An O atom (neighbours Ga at 1.87 Å (which has 4 O), Ga at 1.90 Å (5 O), Zn at 1.96 Å (4 O)) in gallium zinc oxide (amorphous, 1 Ga per 1 Zn) (defect-free, quenched sample 2, 1 eV broadening, energy scale calibrated to ZnO's measured peak) was studied in r2SCAN with a full core hole (remark: such values missed their lab check; a learned potential made the glass), where its X-ray absorption onset E_onset at the O K edge (0.25 Mb criterion) equals 532.26 eV, its normalized first moment of the O K-edge XAS spectrum over 528–548 eV equals 539.29 eV, its O K-edge XANES peak energy (peak 1 of 3) equals 534.4 eV, its absorption peak position E_peak at the O K edge (peak 2 of 3) equals 541.8 eV and its E_peak (O K-edge absorption, peak 3 of 3) equals 544.1 eV. H_i at the 30° Al-core Shockley partial in AlAs in F-43m (Burgers vector 1/6⟨112⟩, line along ⟨110⟩, glide plane (111), core structure: glide set, with its core atoms paired along the line, one defect per 16.1 Å of line) was studied in DFT (r2SCAN), where its nearest-neighbor distance of H in bulk, q = -1 equals 1.85 angstrom and its Löwdin atomic charge on H in the bulk (q = -1) equals -0.24 e. Within hybrid DFT (HSE06), the point defect Mn(Ta) in orthorhombic Ta3N5 (on the 8f site with 6 N neighbours at a mean 2.09 Å, with the pure elements as reservoirs) (remark: a hybrid suits this metal reservoir poorly; not checked against measurements) is found to have a ΔE_f(q = +1) with the Fermi energy at the VBM of 4.87 eV. Within PBEsol on HSE06 geometries, the point defect Nb(Al) in α-Al2O3 (charge 0, spin 1, about C3 symmetry, nucleus: Al with 6 O at 1.84 to 2.00 Å, 3.49 Å from the atom with the most spin, mean of 3 alike) is found to have a ²⁷Al nuclear quadrupole coupling constant (NQCC) of -4.78 MHz and a Voronoi spin population of the atom of 0.005 electrons. A surface Ir atom (bonded to 9 Ir, and to 2 C of the adsorbate; 0.2 Å above the adsorbate-free surface's top heavy atom) beside intact adsorbed CoCp2 on clean Ir(111) surface (coverage 0.98 per nm²) was studied in r2SCAN+rVV10 (remark: partly dissociated, with a bond stretched by over 18%; may be in another magnetic state), where its d_min(Ir–Ir) equals 2.69 angstrom, its largest bond length d(Ir–Ir) equals 2.85 angstrom and its substrate–adsorbate bond distance d(Ir–C) equals 2.19 angstrom. Within HSE06 ΔSCF on r2SCAN+rVV10 geometries, a C atom (in a molecule with no bond to the surface; bonded to 2 H and 2 C; one of 2 alike) of intact adsorbed BuNH2 on α-cristobalite SiO2(101) surface with 2.4 OSi(CH3)3 and 2.4 OH groups per nm² (coverage 0.61 per nm²) (remark: its lab check passed, but had no case like this; one of several forms of this termination) is found to have an E_B(C 1s) (adsorbate-free surface E_vac = 0, calibrated to one experimental line) of 289.70 eV. Within DFT (r2SCAN), a periodically ordered alloy containing 1 Ni_Mo per 16 Mo lattice sites in Mo in Im-3m (neutral Mo15Ni cell of symmetry Pm-3m, in tension along [100], other stresses relaxed) is found to have a σ_true (tension, ε = 1%) of 3.44 GPa, a σ_true (tension, ε = 2.5%) of 8.21 GPa, a σ_true (tension, ε = 5%) of 15.1 GPa, a σ_true (tension, ε = 7.5%) of 20.5 GPa, a σ_true (tension, ε = 10%) of 24.4 GPa and a σ_true (tension, ε = 11.2%) of 25.3 GPa. Within r2SCAN+rVV10 on rev-vdW-DF2 geometries, an ordered monolayer of the phosphonic acid C6H6F9O3P (R-PO(OH)2 → RPO3H* + H*, R = 1H,1H,2H,2H-perfluorohexyl, H* on a surface anion) on clean GaN(10-10) (2.43 molecules per nm², 2 per cell) (remark: this kind of calculation missed its lab check; such changes were mostly too negative; protons moved, so the layer isn't quite the equation's product) is found to have a WF shift vs. uncoated substrate (flat-band vacuum-level step) of 1.26 eV. The point defect Nb(Y) in Y3Al5O12 garnet was studied in hybrid DFT (HSE06) (remark: the carriers may be the host's own; a charge may not be stable), where its lowest value of q among the stable charge states equals -1 e. Within harmonic transition-state theory on RPBE//rev-vdW-DF2, the reaction Cu(dmap)2(a) → Cu(CH3N(CH3)CH2C(CH3)O)(dmap)(a) + H(a) on Al-terminated θ-CuAl2(001) predosed with 2.7 C2H5 per nm² (1.83 nm² cell, dmap: 1-dimethylamino-2-propoxide) (remark: may be too fast, as any rise to the separated fragments isn't counted; further bonds break past the saddle) is found to have a log10(reaction probability per collision from the gas) at 300 °C, site blocking by the layer ignored of -4.6. Within binary-encounter-Bethe (BEB) theory on G0W0 levels//ωB97X-D3(BJ), gaseous WO2F (name: fluorodioxotungsten) (remark: not checked against measurements) is found to have an electron-impact total ionization cross section (TICS) at 12 eV of 0.101 Å², an electron-impact total ionization cross section (TICS) at 15 eV of 0.674 Å², an electron-impact total ionization cross section (TICS) at 20 eV of 2.37 Å², an electron-impact total ionization cross section (TICS) at 30 eV of 4.94 Å², an electron-impact total ionization cross section (TICS) at 50 eV of 7.40 Å² and an electron-impact total ionization cross section (TICS) at 70 eV of 8.30 Å². A nearest-neighbor Zn(Al)–Ge(Al) pair in w-AlN (charge +1, spin 1/2, about C1 symmetry, nucleus: Al with 4 N at 1.86 to 1.90 Å, 1.9 Å from the atom with the most spin) was studied in r2SCAN on HSE06 geometries, where its ²⁷Al nuclear quadrupole coupling constant (NQCC) equals -3.71 MHz and its Voronoi spin population of the atom equals -0.002 electrons. Within ωB97M-V/SMD//B3LYP-D4, the aqueous cleavage of the Si-N bond of Si(NH2)2(OH)-NHSiH3 (a cluster model of silicon nitride) by HF2⁻ (no further explicit waters, etchant at 1 mol/L, associative path) (remark: this method missed its lab check; in ωB97M-V/SMD it lies below a neighboring minimum, so is no barrier from that side; with so few waters the separated reactants lie too high, so the etchant seems too reactive) is found to have a ΔG(TS3, Si–N cleavage) vs. separated reactants at 25 °C of 14.2 kJ mol⁻¹. an isolated Zr atom adsorbed at the B-type ledge of Rh(111) (triangular microfacet geometry) was studied in r2SCAN+rVV10 (remark: this method missed its lab check on barriers; the slab's magnetism may be an artefact), where its terrace hopping barrier, upper terrace equals 0.303 eV, its diffusion barrier for hopping along the lower step edge equals 0.323 eV, its activation energy for hopping down over the step edge, starting at the upper edge equals 0.947 eV, its excess energy of the hop-down transition state over the terrace-hop transition state equals 0.845 eV, its E_a for step descent by exchange (initial state at the upper step edge) equals 0.258 eV and its E_ES (exchange), descent saddle relative to terrace saddle equals 0.155 eV. Within r2SCAN with semicore states, an In atom (bonded to 6 O at 2.08 to 2.30 Å) in amorphous In-Ga-Zn oxide (In:Ga:Zn = 2:3:1) (defect-free, quenched sample 3) (remark: such values missed their lab check, which had only other elements; a learned potential made the glass) is found to have a C_Q(¹¹⁵In) of -175 MHz. a single Hf adatom at a B step (with a triangular microfacet) of Ru(0001) was studied in DFT-PBEsol, where its d_NN(Ru) at the step foot equals 2.54 angstrom, its adatom Bader charge at the step's foot equals 1.19 e and its unsigned Hirshfeld atomic spin moment at the foot of the step equals 0.00 Bohr magnetons. Li on C's site in C in Fd-3m (charge 0, spin 3/2, about C3v symmetry, nucleus: Li with 4 C at 1.74 to 1.78 Å, part of the defect, 1.74 Å from the atom with the most spin) was studied in DD-PBE0 on HSE06 geometries, where its a_iso(⁷Li) equals -4.97 MHz, its ⁷Li dipolar hyperfine coupling T (A∥ = a_iso + 2T) equals 0.60 MHz, its ⁷Li quadrupolar coupling constant C_Q equals 0.00 MHz and its Voronoi spin population of the atom equals 0.313 electrons. A nearest-neighbor Y(Hf)–Sc(Hf) pair in ordered Hf0.5Zr0.5O2 in Pc (polar orthorhombic phase, Hf and Zr in alternate (001) planes, charge -1, spin 1/2, about C1 symmetry, nucleus: O with 1 Hf at 2.08 Å, 1 Sc at 2.19 Å, 1 Zr at 2.22 Å and 1 O at 2.33 Å, 2.33 Å from the atom with the most spin) was studied in r2SCAN on HSE06 geometries (remark: this charge is never the stable one), where its nuclear quadrupole coupling constant of ¹⁷O equals -5.79 MHz and its Voronoi spin population of the atom equals 0.398 electrons. Within HSE06 on r2SCAN geometries, an O atom (neighbours Ga at 1.78 Å (which has 4 O), In at 2.12 Å (5 O), In at 2.12 Å (6 O); 2.34 Å from the defect) at interstitial H (charge -1; as H on metal; nearest metals Ga at 1.6 Å, In at 2.3 Å, Zn at 2.7 Å, In at 2.8 Å and In at 3.3 Å) in amorphous In-Ga-Zn oxide (In:Ga:Zn = 3:2:1) (remark: such values missed their lab check; a learned potential made the glass; usually not the lowest form at this charge) is found to have a ¹⁷O quadrupolar coupling constant C_Q of 5.62 MHz and a η_Q of 0.46. A nearest-neighbor Zr(Hf)–F(O) pair in monoclinic HfO2 in P21/c (charge 0, spin 1/2, on the O site with 3 Hf at a mean 2.08 Å, about C1 symmetry, nucleus: Zr with 6 O at 2.13 to 2.27 Å and 1 F at 2.22 Å, part of the defect and with the most spin) was studied in DD-PBE0 on HSE06 geometries (remark: hardly checked against measurements for such a metal; much of the isotropic part may be the PAW potential's error; the isotropic part is numerically unsure by about 3 MHz; the orbital term is left out, and may be large; the isotropic part lacks core polarization), where its ⁹¹Zr Fermi contact term A_iso equals 118 MHz. Within DFT (r2SCAN), As on Si's site next to Cl on C's site in 4H-SiC in P63mc (4H polytype, charge 0, Cs symmetry, atom: the defect's Cl, with 3 Si as neighbours) is found to have a single-atom spring constant k_max along the stiffest direction with all other atoms clamped of 12.1 eV/Å², a self-force constant along the middle principal axis with the rest of the lattice frozen of 11.6 eV/Å² and an on-site force constant along the softest direction (all other atoms fixed) of 7.58 eV/Å². Within DFT (r2SCAN), ZrO2 in P42/nmc (tetragonal structure, in tension along [110], other stresses relaxed) is found to have an elastic modulus E in the small-strain limit of 430 GPa. Within rev-vdW-DF2, a 6-atom iron cluster on the bare (0001) face of β-Si3N4 (unreacted with the surface) (remark: the same calculation in r2SCAN+rVV10 missed its lab check; its magnetic state differs between methods; the surface is metastable, as it has a lower form; the flat form isn't level) is found to have an E_upright/heaped − E_flat of 0.72 eV. Within G₀W₀@r2SCAN + r2SCAN relaxation energies, N on O's site in ZrSiO4 in I41/amd (remark: the host's gap may be too narrow; not converged with the cell's size; not checked against measurements) is found to have a (0/-) defect level above the top of the valence band of 2.82 eV. The point defect Cr(Ge) in zinc-blende Ge0.5Si0.5 (ordered model, charge -1, 3 unpaired electrons, no free-carrier scattering, 1e20 defects/cm³) was studied in r2SCAN + T-matrix and Boltzmann transport (remark: this method missed its lab check on dopants that give free carriers; leaves out scattering by the defect's spin or reorientation; rough, as its electronic state depends on the k-points; the real, disordered material conducts heat much less well), where its average inverse phonon lifetime due to defects at 0.5 THz equals 2.0 ns⁻¹, its average inverse phonon lifetime due to defects at 1 THz equals 560 ns⁻¹, its average inverse phonon lifetime due to defects at 1.5 THz equals 100 ns⁻¹, its average inverse phonon lifetime due to defects at 2 THz equals 48 ns⁻¹, its average inverse phonon lifetime due to defects at 3 THz equals 95 ns⁻¹ and its average inverse phonon lifetime due to defects at 4 THz equals 75 ns⁻¹. Within r2SCAN+rVV10, a shorted capacitor of polar (Pca21) Hf0.5Zr0.5O2 (001) between N-ended TiN(111) electrodes (8 cation planes thick, ordered alloy, rock-salt TiN strained to fit the film, abrupt single-domain model, polarization counted from cubic fluorite, with 1/2 O added for each outermost cation at its top interface, polarized away from the top interface, planes counted from the interface that the polarization points away from) (remark: not checked against measurements; an electrode reconstructed) is found to have a mean cation Bader charge q_Bader in cation plane 1 of 2.65 e, a mean cation Bader charge q_Bader in cation plane 2 of 2.67 e, a mean cation Bader charge q_Bader in cation plane 3 of 2.67 e, a mean cation Bader charge q_Bader in cation plane 4 of 2.67 e, a mean cation Bader charge q_Bader in cation plane 5 of 2.67 e and a mean cation Bader charge q_Bader in cation plane 6 of 2.67 e. The point defect Hf(Mg) in B1 MgO (charge +1, spin 1/2, about D4h symmetry) was studied in hybrid DFT (HSE06), where its summed spin population Σρ(Hf) equals 0.64 electrons, its summed spin population Σρ(Mg) equals 0.07 electrons and its summed spin population Σρ(O) equals 0.29 electrons. An O atom (bonded to 1 Ga and 3 Zn; 3.25 Å from the defect) at an O vacancy (charge +2; the missing O was bonded to 1 Ga and 3 Zn; nearest metals Ga at 1.8 Å, Zn at 2.2 Å, Zn at 2.3 Å, Zn at 2.3 Å and Zn at 3.1 Å) in gallium zinc oxide (amorphous, 1 Ga per 2 Zn) was studied in DFT (r2SCAN) (remark: such values missed their lab check; a learned potential made the glass), where its ¹⁷O quadrupolar coupling constant C_Q equals 3.15 MHz and its η_Q equals 0.59. a freestanding (100)-oriented film of GeO2 in the α-PbO2 structure (Pbcn, 6 cation layers thick) (indexed on a 4.3 × 5.3 × 4.8 Å cell, with 1 H2O taken up on each face per 25 Å² cell) was studied in r2SCAN+rVV10 (remark: not checked against measurements; sensitive to the arrangement of H), where its magnitude of the vacuum-level offset between the two faces equals 0.00 eV and its IE shift vs. bare film (from bulk E_v, avg. of both faces) equals -1.15 eV. The point defect W(Ge) in diamond-cubic Ge (net spin 2 μB at charge 0 and 1 μB at charge -1) was studied in DD-r2SCAN (remark: the spin is unsure; such values missed their lab check), where its vertical absorption energy for exciting an electron from the defect at charge -1 to the conduction band equals 0.07 eV and its classical (Franck-Condon) emission energy for radiative hole capture at charge -1 equals 0.63 eV. Within DFT (r2SCAN), zirconium segregated at the Cu(001)∥TiN(001) coincidence interface (most stable site, one solute atom per 0.83 nm², matched at 13:9 surface cells, rotated by 33.7°, TiN strained by 1.5% and 1.5%) (remark: an idealized interface, with no sites tried inside the TiN) is found to have a minimum Zr-N distance from the solute of 2.15 angstrom, a minimum Zr-Cu distance from the solute of 2.62 angstrom, a q_Bader of the Zr solute of 1.57 e and a V_Voronoi of the Zr solute of 14.4 Å3. ZnSe (F-43m) with Cu on 6.25% of the Zn sites (1.4×10²¹ cm⁻³) (periodic array of neutral dopants, at the undoped r2SCAN lattice, no spin-orbit coupling) was studied in TASK on r2SCAN geometries (remark: not checked against measurements; its carriers are neither clearly free nor bound; the valence band edge is ill-defined), where its calculated mean energy of the minority-spin Cu d level in the gap (above the valence band edge) equals 0.080 eV, its calculated bottom of the minority-spin Cu d level in the gap (above the valence band edge) equals -0.10 eV, its calculated top of the minority-spin Cu d level in the gap (above the valence band edge) equals 0.360 eV, its filling of the minority-spin Cu d level in the gap equals 74 % and its share on Cu of the minority-spin Cu d level in the gap equals 53 %.